crystal	case	theory	remark	result
low-cristobalite SiO₂(101) with 4.9 single silanol groups per square nanometre	reaction O-HfCl3* + HCOOH → O-HfCl2(O2CH)* + HCl (co-reactant's ligand exchange; following O-H* + HfCl4 → O-HfCl3* + HCl; the grafted Hf is bonded to one O and one OH of the surface), 1.63 nm² supercell	transition-state theory on r²SCAN+rVV10	this method missed its lab check on barriers; the products lie above the transition state; the saddle may be that of another motion	lg(k/s⁻¹), adsorbed state → TS, at 400 °C 6.7
hydrogen-terminated Si(111) surface	reaction SiCl4(g) + H* → SiCl3* + HCl(g) (exchange with a surface group; the two bonds swap partners) at a surface Si atom, cell area 1.15 nm²	transition-state theory on rev-vdW-DF2//r²SCAN+rVV10	not checked against measurements	log10(kf/s⁻¹) at 800 °C starting from the adsorbed pre-reaction complex 2.0
AlN(0001)-2x2 (clean, with Al adatoms)	reaction H2O(g) → OH* + H* (dissociative adsorption; OH goes to the Al rest atom and H to the Al adatom) at an adatom and the nearest rest atom (bare Al and bare Al), cell area 1.00 nm²	transition-state theory on HSE06-D3(BJ)//r²SCAN+rVV10	r2SCAN+rVV10 missed its lab check on barriers	log10(kf/s⁻¹) at 1100 °C starting from the adsorbed pre-reaction complex 12.1; log10(kf/s⁻¹) at 1350 °C starting from the adsorbed pre-reaction complex 12.3; log10(kf/s⁻¹) at 1600 °C starting from the adsorbed pre-reaction complex 12.5
H-terminated Si₀.₅Ge₀.₅(100)-(2×1) with one H per dimer atom	etch step (*GeH)(*Si)2SiF + HF(g) + H2O(g) → (*GeH)(*Si)SiF2 + *SiH + H2O(g) (HF breaking the Si-Si back bond, with H2O as the proton's relay), silicon atom with starting bonds of 1.62 Å to fluorine, 2.35 and 2.36 Å to silicon and 2.46 Å to germanium, losing the 2.36 Å bond, 1.22 nm² simulation cell	transition-state theory on HSE06-D3(BJ)//r²SCAN+rVV10 with a ωB97M-V cluster correction	r2SCAN+rVV10 missed its lab check on barriers; one random arrangement of the alloy	log₁₀[k(25 °C)/s⁻¹] for reaction from the adsorbed complex -9.6; log₁₀[k(250 °C)/s⁻¹] for reaction from the adsorbed complex -0.9; log₁₀[k(600 °C)/s⁻¹] for reaction from the adsorbed complex 3.7
amorphous HfO2 with 6.7 OH per nm²	reaction O-H* + MoO2Cl2 → O-MoO2Cl* + HCl (first ligand exchange), 1.19 nm² cell	transition-state theory on r²SCAN+rVV10	this method missed its lab check on barriers; one patch of a glass that a learned potential made; the products lie above the transition state; the saddle may be that of another motion	lg(k/s⁻¹), adsorbed state → TS, at 100 °C 1.1; lg(k/s⁻¹), adsorbed state → TS, at 200 °C 4.1; lg(k/s⁻¹), adsorbed state → TS, at 300 °C 6.0; lg(k/s⁻¹), adsorbed state → TS, at 400 °C 7.4
amorphous InGaZnO₄ with 6.9 OH/nm²	reaction O-H* + WF6 → O-WF5* + HF (first ligand exchange), 1.16 nm² supercell	transition-state theory on rev-vdW-DF2//r²SCAN+rVV10	r2SCAN+rVV10 missed its lab check on barriers; a lower path may exist; one patch of a glass that a learned potential made; other bonds change too; the products lie above the transition state	lg(k/s⁻¹), adsorbed state → TS, at 100 °C 9.2; lg(k/s⁻¹), adsorbed state → TS, at 200 °C 10.0; lg(k/s⁻¹), adsorbed state → TS, at 300 °C 10.5; lg(k/s⁻¹), adsorbed state → TS, at 400 °C 10.9
β-Si3N4(0001) with 6.0 NH2 and 6.0 NH per nm²	reaction N-HfCl3* + N2H4 → N-HfCl2(NHNH2)* + HCl (co-reactant's ligand exchange; following N-H* + HfCl4 → N-HfCl3* + HCl; the grafted Hf is bonded to one N and three NH2 of the surface), 1.50 nm² cell	transition-state theory on ωB97M-V//r²SCAN+rVV10	r2SCAN+rVV10 missed its lab check on barriers; a higher saddle may lie on the way; the products lie above the transition state	log k (base 10, s⁻¹) relative to an intermediate as the starting state, T = 300 °C 1.1; log k (base 10, s⁻¹) relative to an intermediate as the starting state, T = 400 °C 2.8
otherwise clean Ge(001)-2×1	reaction PH2* → PH* + H* (decomposition of an adsorbed fragment; the group's H moves to a surface Ge atom that is two bonds from its site, and its P atom bonds to a surface Ge atom that is two bonds from its site) at the two atoms of one dimer (Ge-PH2 and Ge-H), 2.56 nm² cell	transition-state theory on rev-vdW-DF2//r²SCAN+rVV10	r2SCAN+rVV10 missed its lab check on barriers; a bare dimer is flat rather than buckled in some state; a spin crossing wasn't calculated	log10 of the rate coefficient for crossing the barrier, in s⁻¹, at 300 °C 1.5; log10 of the rate coefficient for crossing the barrier, in s⁻¹, at 400 °C 3.1; log10 of the rate coefficient for crossing the barrier, in s⁻¹, at 500 °C 4.4
H/Si(001)-(2×1), H-covered everywhere but the reaction site	reaction Si2H6(g) → SiH3* + SiH3* (dissociative adsorption; SiH3 goes to the Si atom and SiH3 to the C atom) at the two atoms of one dimer (bare Si and bare C), 2.36 nm² supercell	transition-state theory on r²SCAN+rVV10	this method missed its lab check on barriers	lg(k/s⁻¹), adsorbed state → TS, at 800 °C 9.7; lg(k/s⁻¹), adsorbed state → TS, at 1000 °C 10.0